At the HSE06 hybrid DFT level, PdLaGe [P6$_3$/mmc] shows a density of states within about 0.2 eV of the Fermi energy of 0.787 states/eV per atom.
At the DFT (PBEsol) level, Zr3TiSi4 [Pm] shows a volume of 17 Å³/atom.